Computed values

B2 NiTi; vdW-DF2; elastic stiffness coefficient c33 154 GPa; elastic stiffness coefficient c44 37.3 GPa; elastic stiffness coefficient c66 37.3 GPa; vs measured: C44 = 40 GPa (B2)